Computed values

According to GGA-PBEsol, a Sb atom occupying a Pb lattice site (site 2 of 3) in Pb4Se3Te (space group Imm2) (substituted fraction x = 1/16) (remark: doubtful) has a substitution energy of 1.0 eV.

According to r²SCAN, a Si atom occupying a P lattice site in HfP2S6 (space group Fdd2) (substituted fraction x = 1/8) has a substitution energy of 0.3 eV.

According to r2SCAN+SOC, Ga substituting for In (8-fold site) in La3Zn8In3 (space group C2/m) (1 in 6) (remark: doubtful: it includes the strain energy of another functional's geometry) has a substitution energy of 0.0 eV.

According to PET-OMat-S (machine-learned potential), a Ta atom occupying a Nb lattice site in a sheet of NbTe3 (substituted fraction x = 1/8) has a substitution energy of 0.4 eV.